model SiOCH: methylated a-SiO$_2$, 2.8 Si-CH$_3$ nm⁻², 1.4 OH nm⁻², reaction O-[C3H9Si]* + Ta(NMe2)5 → O-Ta(NMe2)4* + [C3H9Si]NMe2 (Ta(NMe2)5 = pentakis(dimethylamido)tantalum) at a full inhibitor layer of (dimethylamino)trimethylsilane (bound by SiMe3(NMe2) + H* → SiC3H9* + C2H7N; 0.7 per nm²), in-plane cell area 1.45 nm²; ωB97M-V//r²SCAN+rVV10 (remark: not checked against measurements; a higher saddle may lie on the way; from a constrained structure, not a true saddle; one patch of a glass that a learned potential made; the slab may have a lower form); transition-state energy (relative to the separated reactants): 1.61 eV; activation barrier (from the adsorbed state): 2.54 eV
[Cu(N$_2$H$_4$)(H$_2$O)$_5$]²⁺ in aqueous solution, octahedral, doublet, ligand bound by 1 amine N; ligand, in any protonation state: hydrazine; ωB97M-V/SMD//B3LYP-D4 with no outer waters; intrinsic atomic orbital charge on Cu: 1.43 e; intrinsic atomic orbital charge on the N2H4 ligand: 0.25 e; mean intrinsic atomic orbital charge per water ligand: 0.06 e; intrinsic atomic orbital charge on the most positive H: 0.441 e; spin population on Cu: 0.76
reaction SiCH3* → CH3* + Si* on Si-terminated tetragonal WSi2(112); r²SCAN+rVV10//rev-vdW-DF2 (remark: the same calculation in rev-vdW-DF2 missed its lab check); activation barrier from the adsorbed reactant: 1.18 eV
bare Ru(0001) slab, reaction [C2H3O2]* + Hf(NO3)4 → NO3* + [C2H3O2]Hf(NO3)3* at a full inhibitor layer of acetic acid (bound by AcOH → C2H3O2* + ½ H2; 7.6 per nm²), surface cell area 1.57 nm², p = 10 Pa; transition-state theory on optB88-vdW//r²SCAN+rVV10 (remark: not checked against measurements; an inhibitor lifts off the surface, over an unknown barrier; an unconfirmed saddle; the adsorbed precursor is ionized, so this holds only at about one per cell; with estimated vibrations); log10 of the rate constant of the reaction from the adsorbed state in s⁻¹ (250 °C): 5.6
a-InGaZnO$_4$ with a surface OH coverage of 6.9 per nm², reaction HfCl4 → HfCl3* + Cl* at a full inhibitor layer of butanethiol (bound by BuSH + OH* → C4H9S* + H2O; 5.2 per nm²), surface cell area 1.16 nm², p = 10 Pa; transition-state theory on r²SCAN+rVV10 (remark: not checked against measurements; a surface atom is drawn up, over an unknown barrier; from a constrained structure, not a true saddle; in the adsorbed product the ligand only bridges to the surface; one patch of a glass that a learned potential made; the product can fall back, so it assumes a further step that takes 1 s; the slab has a lower form; the top may be a constrained point on the way into the layer; with estimated vibrations); log10 of the net rate per site in s⁻¹, ignoring competing reactions (150 °C): -11.7; log10 of the net rate per site in s⁻¹, ignoring competing reactions (250 °C): -12.2; log10 of the net rate per site in s⁻¹, ignoring competing reactions (350 °C): -12.4
4H-carborundum (space group P6$_3$mc), Ge substitutional on C, 4H, hexagonal C site, charge state +1, 1 unpaired electron, defect concentration 1×10²⁰ cm⁻³, free-carrier scattering neglected; HSE06 (partly with r²SCAN force constants) + T-matrix and Boltzmann transport (remark: the same calculation in r2SCAN missed its lab check on dopants that give free carriers; leaves out scattering by the defect's spin or reorientation; rough, as its electronic state depends on the k-points; the force constants are rough); mean phonon-defect scattering rate from the mass change alone (2 THz): 0.38 ns⁻¹; mean phonon-defect scattering rate from the mass change alone (3 THz): 2.4 ns⁻¹; mean phonon-defect scattering rate from the mass change alone (4 THz): 11 ns⁻¹; mean phonon-defect scattering rate from the mass change alone (6 THz): 180 ns⁻¹; mean phonon-defect scattering rate from the mass change alone (8 THz): 110 ns⁻¹; mean phonon-defect scattering rate from the mass change alone (12 THz): 61 ns⁻¹
Σ3 (112)[1-10] symmetric tilt grain boundary (coherent twin) in bcc Mo; r²SCAN + Landauer transport (remark: this method missed its lab check; may not be converged); specific resistance: 0.653 fΩ m²; mean electron reflection probability: 43.9 %; Landauer conductance per area: 0.6712 ×10¹⁵ S/m²
wurtzite GaN (space group P63mc), Hf on Ga's site next to a vacancy of Ga, in the lowest form on its migration path; DFT-PBEsol (remark: a rival form or path lies close; not checked against measurements); lowest principal value of the elastic dipole (positive if it expands the crystal) (charge -2, Fermi level at the valence band top): 3.5 eV; middle principal value of the elastic dipole (positive if it expands the crystal) (charge -2, Fermi level at the valence band top): 10.4 eV; highest principal value of the elastic dipole (positive if it expands the crystal) (charge -2, Fermi level at the valence band top): 11.5 eV
alpha-TeO2 (space group P41212), interstitial F, with the pure elements as reservoirs; hybrid DFT (HSE06) (remark: a lower state may be missing; not checked against measurements); formation energy with Fermi level in mid gap: -1.21 eV; most stable charge with Fermi level in mid gap: -1 e; formation energy with Fermi level at valence band top (charge +1): -1.91 eV; formation energy with Fermi level at valence band top (charge -1): 0.89 eV
HfO$_2$(001) (monoclinic, clean surface), surface Hf atom (bonded to 4 O, and to O of the adsorbate; 0.8 Å below the adsorbate-free surface's top heavy atom) beside intact adsorbed acetylacetone (enol), surface coverage 0.95 nm⁻²; HSE06 ΔSCF on r²SCAN+rVV10 geometries (remark: its lab check passed, but had no case like this; the surface is metastable, as it has a lower form; its calibration, in a metal, may not carry over; at best metastable, as a reacted form is lower; a bond of the surface opens; less sure for a transition metal in a compound); core-level Hf 4f7/2 binding energy (from the vacuum level of the adsorbate-free surface, calibrated to one measured line): 21.87 eV
porous OSG (SiCOH) with CH3/Si = 2/3 (Si$_{27}$C$_{18}$O$_{45}$H$_{54}$ cell), one CH4 molecule, most stable location in one simulation box, center-to-nearest-atom distance in undisturbed glass: 2.55 Å, shortest H···H contact: 2.34 Å; r²SCAN+rVV10 (remark: not checked against measurements; the glass is a bond-switching model); solution energy (from the free gas, negative if bound): -0.23 eV; zero-point correction to the solution energy: 0.05 eV
fluorine-passivated α-Al$_2$O$_3$(0001) with 15.3 fluorine atoms per nm², ligand transfer F* + AlCl3 → Cl* + AlFCl2, which hands Cl to a top Al atom (originally bonded to 3 O and 3 F), 1.37 nm² slab cell; r²SCAN+rVV10 (remark: this method missed its lab check on barriers; a surface atom is also pulled from its site; the product has a lower form); overall barrier (largest rise from any state to a later one, desorption included): 3.04 eV
zinc-blende SiGe, B substitutional on Ge paired with O in an interstitial position, atomically ordered alloy, global-minimum geometry for each charge state q; hybrid DFT (HSE06) (remark: not checked against measurements); lowest principal value of the elastic dipole (positive if it expands the crystal) (charge -1, Fermi level at the valence band top): -7.9 eV; middle principal value of the elastic dipole (positive if it expands the crystal) (charge -1, Fermi level at the valence band top): -7.9 eV; highest principal value of the elastic dipole (positive if it expands the crystal) (charge -1, Fermi level at the valence band top): 8.0 eV
anatase TiO$_2$ co-doped with 1 Ga on Ti and 1 Cl on O sites per 16 formula units, lowest-energy configuration found, relaxed to zero stress, space group P1, parent anatase axes with a ≤ b, single domain at 0 K and constant strain; r²SCAN+rVV10 with PBEsol's Born charges and ε∞ (remark: this method missed its lab check; the cell is polar, so this may be a frozen ferroelectric's response); permittivity between fields of ±1 MV/cm (along b): 57.8; polarization induced by 1 MV/cm (along b, in the stiffer sense): 4.98 μC/cm²; energy density stored at 1 MV/cm (along b, in the stiffer sense): 2.47 J/cm³; polarization induced by 1 MV/cm (along b, in the softer sense): 5.08 μC/cm²; energy density stored at 1 MV/cm (along b, in the softer sense): 2.54 J/cm³
pristine NiSi(010) in the Pnma setting with b as the smallest lattice parameter, O atom (bonded to N, and to Si of the surface) of intact adsorbed NO, surface coverage 0.89 nm⁻²; r²SCAN on r²SCAN+rVV10 geometries (remark: the thin slab distorts; the surface is metastable, as it has a lower form; at best metastable, as a reacted form is lower); Bader charge of O (ground state): -0.99 e; Bader charge of O (with the core hole, counting its charge): -0.64 e; adsorbate's gain of Bader electrons with the core hole (which overstates the charge transfer): 0.63
magnesium monoxide (MgO), C substitutional on O, neutral defect with 2 unpaired electrons, concentration 1 × 10²⁰ cm⁻³; HSE06 (partly with r²SCAN force constants) + T-matrix and Boltzmann transport (remark: the same calculation in r2SCAN missed its lab check; leaves out scattering by the defect's spin or reorientation; the change in the bonds probably reaches beyond the atoms calculated); lattice thermal conductivity at 300 K (with only the defect's mass change): 54.6 W/(m K); lattice thermal conductivity at 300 K (with only the defect's force-constant change): 46.0 W/(m K)